Computed values

AlH(N(CH3)3) adsorbed on Al-terminated NiAl(100) by RPBE//rev-vdW-DF2 (remark: the same calculation in rev-vdW-DF2 missed its lab check) → reaction energy to form it from solid aluminum and gaseous CH4, NH3 and H2 2.04 eV
alpha-quartz SiO2 (P3_221), arsenic incorporated on the silicon sublattice adjacent to zirconium incorporated on the silicon sublattice (AsSi–ZrSi), spin-polarized, total moment 1 μB at charge state 0 and 0 μB at charge state -1 by HISS (remark: one charge is never the lowest (negative U); this method missed its lab check) → acceptor ionization energy (0/−) 4.33 eV, E_CBM - E(0/−) 4.64 eV
wurtzite BeO (P6_3mc), vacancy-assisted diffusion of substitutional titanium on beryllium sites, path: the lowest for long-range travel within one plane, charge 0 by r²SCAN (remark: a rival form or path lies close; not checked against measurements) → lowest eigenvalue of the saddle-point elastic dipole tensor relative to the orientation-averaged ground state (positive for lattice expansion) -5.6 eV, intermediate principal value of the saddle-point elastic dipole tensor relative to the orientation-averaged ground state (positive = expansive) 4.1 eV, largest eigenvalue of ΔPij = Pij(saddle) − ⟨Pij(ground state)⟩ averaged over orientations (positive for lattice expansion) 17.8 eV
amorphous Ga-Zn oxide (Ga:Zn = 5:1), O atom (bonded to 2 Ga and 1 Zn; 3.53 Å from the defect) at interstitial H (charge +1; as a hydroxyl; nearest metals Ga at 2.5 Å, Ga at 2.5 Å, Ga at 2.8 Å, Zn at 3.1 Å and Zn at 3.3 Å) by LAK on r²SCAN geometries (remark: such values missed their lab check; a learned potential made the glass) → oxygen-17 quadrupolar coupling C_Q 4.76 MHz
interstitial H near the interface of orthorhombic HfO2(100) on amorphous Al2O3, 0.2 Å into the amorphous Al2O3 from interface 1, bonded to 1 O at charge +1, bonded to 2 Al at charge -1 by TASK (remark: one site in one model; its depth differs with its charge; the same calculation in HSE06 missed its lab check) → trap energy above the o-HfO2 valence band maximum, +1/-1 transition 3.40 eV
solid Pt(C8H8F6NO2)2 (C8H8F6NO2 has SMILES COCCN=C(C=C([O-])C(F)(F)F)C(F)(F)F), molecular crystal, P-1, Z = 2 per primitive cell, hypothetical packing taken from the Pd analogue, ordered model of a disordered structure by r²SCAN+rVV10//rev-vdW-DF2 (remark: the same calculation in rev-vdW-DF2 missed its lab check on differences between like compounds) → enthalpy of sublimation at 298 K 163.7 kJ/mol
bare C54-TiSi2(001), Si atom (bonded to 2 H and 2 N, and to Si and 2 Ti of the surface) of intact adsorbed SiH2(NHtBu)2, coverage 0.64 per nm² by RPBE ΔSCF on r²SCAN+rVV10 geometries (remark: its lab check passed, but had no case like this; the thin slab distorts; the surface is metastable, as it has a lower form; at best metastable, as a reacted form is lower) → Si 2p3/2 binding energy (referenced to the Fermi level, calibrated to one measured line) 101.25 eV, Si 2p3/2 CLS relative to the substrate component 2.17 eV
zinc-blende GaAs, gallium on the arsenic site adjacent to magnesium incorporated on the gallium sublattice (GaAs–MgGa), charge -1, atom: Ga with 3 Ga at 2.38 Å and 1 Mg at 2.93 Å, part of the defect by HSE06 ΔSCF on r²SCAN geometries (remark: such values missed their lab check, which had only other elements; one k-point can split like atoms by about 0.3 eV; less sure, as charge may have moved towards the hole) → Ga 2p core-level binding energy shift from the defect-free crystal -0.94 eV
C2H6 on the θ-CuAl2(101) surface terminated by Al and Cu by rev-vdW-DF2 (remark: this method missed its lab check on binding energies) → adsorption Gibbs free energy ΔG_ads(T, p) at T = 200 °C and p = 10 Pa, harmonic approximation 0.73 eV, adsorption Gibbs free energy ΔG_ads(T, p) at T = 300 °C and p = 10 Pa, harmonic approximation 0.91 eV, adsorption Gibbs free energy ΔG_ads(T, p) at T = 400 °C and p = 10 Pa, harmonic approximation 1.09 eV
wurtzite GaN (0001) slab model (space group P63mc, 7 cation layers, no substrate), p(2×2), +P face capped with 3 OH⁻ and −P face with 3 H⁺, 1 Sc on Ga sites per 35 Å², dopants in the top cation layer of the +P face by PBEsol on r²SCAN+rVV10 geometries (remark: not checked against measurements; sensitive to the arrangement of H) → Δ[E_vac(+P face) − E_vac(−P face)] on doping 0.17 eV
the aqueous cleavage of the Si-O bond of Si(CH3)2(OH)-OH (a cluster model of a low-k organosilicate) by water, 3 further explicit waters, in pure water, associative path by DLPNO-CCSD(T)/CBS//B3LYP-D4 plus ωB97M-V/SMD solvation (remark: this method missed its lab check) → Gibbs free energy of the product complex relative to the separated reactants at 25 °C 14.7 kJ/mol
bare cubic TaN(100), distorted, I atom (in I2Si; bonded to Si, and to Ta of the surface; one of 2 alike) of reacted SiI4 (split into I2Si (on Ta) and 2 × I (on Ta)), coverage 0.65 per nm² by r²SCAN on r²SCAN+rVV10 geometries (remark: the thin slab distorts; the surface is metastable, as it has a lower form; other products may be lower) → ground-state Bader charge of I -0.47 e, final-state Bader charge of I, including the core-hole charge 0.03 e, core-hole-induced increase in the adsorbate's Bader electron count (overestimates CT) 0.64, range of initial-state I 3d5/2 core-level shifts among like atoms (max − min) 0.08 eV